Crystal & Case & Functional & Remark & Result \\
\hline
bare amorphous Al2O3 & reaction RuCp2 → Ru(C5H5)* + C5H5* (RuCp2 = bis(cyclopentadienyl)ruthenium), 1.11 nm² cell & ωB97M-V//r2SCAN+rVV10 & not checked against measurements; one patch of a glass that a learned potential made & reaction energy (from the separated reactants to the adsorbed products) 0.25 eV \\
hydroxylated monoclinic HfO2(-111), with 2.3 terminal OH and 2.3 bridging OH per nm² & reaction O-H* + MoF6 → O-MoF5* + HF (with that O pulled off the surface), 1.31 nm² cell & optB88-vdW//r2SCAN+rVV10 & not checked against measurements; the gaseous product is hardly bound there & reaction energy (from the separated reactants to the adsorbed products) -1.87 eV \\
amorphous SiO2 with 4.1 OH per nm², carrying the product of O-H* + CoCp(CO)2 → O-Co(CO)2* + CpH & reaction Co(CO)2* + H2 → CoH(CO)2* + H* (with that H on an atom that held the fragment), 1.45 nm² cell & ωB97M-V//r2SCAN+rVV10 & not checked against measurements; one patch of a glass that a learned potential made; other bonds change too; the precursor's own reaction is doubtful; the slab has a lower form & reaction energy (from the separated reactants to the adsorbed products) 0.30 eV \\
clean Cu(100) & reaction [C4H9S]* + Hf(NMe2)4 → NMe2* + [C4H9S]Hf(NMe2)3* (Hf(NMe2)4 = tetrakis(dimethylamido)hafnium) at a full inhibitor layer of butanethiol (bound by BuSH → C4H9S* + ½ H2; 5.9 per nm²), simulation cell cross-section 1.01 nm² & rev-vdW-DF2//r2SCAN+rVV10 & not checked against measurements; a product has no bond to the surface, and might desorb; a surface atom is drawn up, over an unknown barrier & reaction energy (from the separated reactants to the adsorbed products) 1.35 eV \\
clean (100) surface of TiN & reaction Mo(CO)6 → Mo(CO)5* + CO* at a full inhibitor layer of 2,2,6,6-tetramethyl-3,5-heptanedione (enol) (bound by Hthd → C11H19O2* + ½ H2; 1.7 per nm²), simulation cell cross-section 1.78 nm² & rev-vdW-DF2//r2SCAN+rVV10 & not checked against measurements & reaction energy (from the separated reactants to the adsorbed products) 0.27 eV \\
OH-terminated wz-CoO(0001), 5.7 bridge-bonded OH per nm², a model for cobalt's native oxide & reaction Mo(PhEt)2 → Mo(PhEt)* + PhEt (Mo(PhEt)2 = bis(ethylbenzene)molybdenum), simulation cell cross-section 1.40 nm² & r2SCAN+rVV10 & not checked against measurements & reaction energy (from the separated reactants to the adsorbed products) -1.23 eV; reaction energy (from the separated reactants to the separated products) -0.40 eV; desorption energy of the gaseous product 0.83 eV \\
a-MoO$_3$ with 4.1 OH/nm² (Mo native oxide model) & reaction O-H* + MoCl5 → O-MoCl4* + HCl at a full inhibitor layer of pyridine (bound by pyridine → C5H4N* + H*; 2.0 per nm²), less one molecule per cell,, simulation cell cross-section 1.46 nm² & HSE06-D3(BJ)//r2SCAN+rVV10 & not checked against measurements; a structure isn't fully relaxed; its electronic state is in doubt; one patch of a glass that a learned potential made & reaction energy (from the separated reactants to the adsorbed products) -1.37 eV \\
Si(100) (2×1) reconstructed surface with every dimer atom capped by one Cl & reaction MoCl5 → MoCl4* + Cl* (opening one of the surface's Si-Si bonds), simulation cell cross-section 1.18 nm² & optB88-vdW//r2SCAN+rVV10 & not checked against measurements; the path runs on past a lower product & reaction energy (from the separated reactants to the adsorbed products) 0.73 eV \\
clean Mo(110) & reaction MoCl5 → MoCl4* + Cl* at a full inhibitor layer of butyltrihydroxysilane (bound by Si(nBu)(OH)3 → SiC4H11O3* + ½ H2; 5.2 per nm²), less one molecule per cell,, simulation cell cross-section 1.54 nm² & optB88-vdW//r2SCAN+rVV10 & not checked against measurements; the reference layer relaxed to a lower form & reaction energy (from the separated reactants to the adsorbed products) -1.21 eV \\
clean W(110) & reaction C4H12NSi* → CH3* + C3H9NSi* at a full inhibitor layer of bis(dimethylamino)dimethylsilane (bound by SiMe2(NMe2)2 → SiC4H12N* + C2H6N*; 1.3 per nm²), simulation cell cross-section 1.48 nm² & rev-vdW-DF2//r2SCAN+rVV10 & r2SCAN+rVV10 missed its lab check on layers' densities and losses; the products may lie far above their lowest places & reaction energy (to the adsorbed products) 0.46 eV \\
model ruthenium native oxide, disordered RuO$_2$ on Ru(0001), OH density 3.8 per nm² & reaction Ti(NMe2)4 → Ti(NMe2)3* + NMe2* (Ti(NMe2)4 = tetrakis(dimethylamido)titanium), simulation cell cross-section 1.57 nm² & optB88-vdW//r2SCAN+rVV10 & not checked against measurements; its electronic state is in doubt; one patch of a glass that a learned potential made; other bonds change too & reaction energy (from the separated reactants to the adsorbed products, with the surface annealed) -2.39 eV \\
non-crystalline Si$_3$N$_4$ with areal densities of 4.3 F and 4.3 NH per square nanometre & reaction F* + Hf(OtBu)4 → OtBu* + HfF(OtBu)3 (Hf(OtBu)4 = tetrakis(tert-butoxo)hafnium), simulation cell cross-section 1.16 nm² & HSE06-D3(BJ)//r2SCAN+rVV10 & not checked against measurements; its edge-sharing tetrahedra may be unusually reactive; one patch of a glass that a learned potential made; the slab has a lower form & reaction energy (from the separated reactants to the adsorbed products) -1.77 eV; reaction energy (from the separated reactants to the separated products) -0.34 eV; desorption energy of the gaseous product 1.43 eV \\
bare Ru(0001) & reaction Cu(hfac)2 → Cu(hfac)* + hfac* (Cu(hfac)2 = bis(hexafluoroacetylacetonato)copper) at a full inhibitor layer of aniline (bound by aniline → C6H6N* + ½ H2; 1.9 per nm²), 1.57 nm² cell & r2SCAN+rVV10 & not checked against measurements & reaction energy (from the separated reactants to the adsorbed products) -3.19 eV \\